Computed values

At the HSE06 on r²SCAN+rVV10 geometries level, Pr-doped tetragonal (P42/nmc) HfO2 with Pr on 12.5% of cation sites and compensating vacancies on 3.12% of O sites (stress-free, one quasi-random Hf28Pr4O62 cell) (remark: not checked against measurements; the polar phase is strongly distorted; the tetragonal cell is distorted, and is tetragonal only on average; 4f levels left out) shows a ΔE_HOMO relative to the polar Pca2_1 phase, aligned at the anions of -0.10 eV and a ΔE_CBM vs polar Pca21 phase (anion alignment) of 0.10 eV.
According to HSE06 on r²SCAN+rVV10 geometries, monoclinic ZrO2, space group P21/c, with La on 3.12% and V on 3.12% of cation sites (stress-free, one quasi-random Zr30LaVO64 cell) (remark: not checked against measurements) has a ΔE_HOMO relative to the polar Pca2_1 phase, aligned at the anions of 0.00 eV and a ΔE_CBM vs polar Pca21 phase (anion alignment) of -0.01 eV.
According to HSE06 on r²SCAN+rVV10 geometries, strontium- and tantalum-codoped HfO2, space group Pbcn (No. 60), cation-site fractions 3.12% Sr and 6.25% Ta (stress-free, one quasi-random Hf29Ta2SrO64 cell) (remark: not checked against measurements) has a ΔE_HOMO relative to the polar Pca2_1 phase, aligned at the anions of -0.28 eV and a ΔE_CBM vs polar Pca21 phase (anion alignment) of 0.25 eV.
At the HSE06 on r²SCAN+rVV10 geometries level, antipolar orthorhombic (Pbca) ZrO2 with Ge on 3.12% of the cation sites and Ce on 3.12% of the cation sites (stress-free, one quasi-random Zr30GeCeO64 cell) (remark: not checked against measurements) shows a ΔE_HOMO relative to the polar Pca2_1 phase, aligned at the anions of 0.03 eV and a ΔE_CBM vs polar Pca21 phase (anion alignment) of 0.11 eV.
At the HSE06 on r²SCAN+rVV10 geometries level, Mg:ZrO2, monoclinic P21/c, with Mg on 3.12% of cation sites, compensating V_O on 1.56% and uncompensated V_O on 3.12% of O sites (stress-free, one quasi-random Zr31MgO61 cell) (remark: not checked against measurements) shows a ΔE_HOMO relative to the polar Pca2_1 phase, aligned at the anions of 0.50 eV and a ΔE_CBM vs polar Pca21 phase (anion alignment) of -0.22 eV.
At the HSE06 on r²SCAN+rVV10 geometries level, Sc-doped tetragonal (P42/nmc) Hf0.75Zr0.25O2 with Sc on 6.25% of cation sites and compensating vacancies on 1.56% of O sites (stress-free, one quasi-random Hf23Zr7Sc2O63 cell) (remark: not checked against measurements) shows a ΔE_HOMO relative to the polar Pca2_1 phase, aligned at the anions of -0.11 eV and a ΔE_CBM vs polar Pca21 phase (anion alignment) of 0.61 eV.
According to HSE06 on r²SCAN+rVV10 geometries, barium- and tantalum-codoped HfO2, space group Pbcn (No. 60), cation-site fractions 3.12% Ba and 6.25% Ta (stress-free, one quasi-random Hf29Ta2BaO64 cell) (remark: not checked against measurements) has a ΔE_HOMO relative to the polar Pca2_1 phase, aligned at the anions of -0.40 eV and a ΔE_CBM vs polar Pca21 phase (anion alignment) of 0.22 eV.
At the HSE06 on r²SCAN+rVV10 geometries level, 3.12 cat.% Mg-doped tetragonal ZrO2 (P42/nmc) with 1.56% compensating plus 1.56% uncompensated vacancies on the O sites (stress-free, one quasi-random Zr31MgO62 cell) (remark: not checked against measurements) shows a ΔE_HOMO relative to the polar Pca2_1 phase, aligned at the anions of 0.59 eV and a ΔE_CBM vs polar Pca21 phase (anion alignment) of 0.20 eV.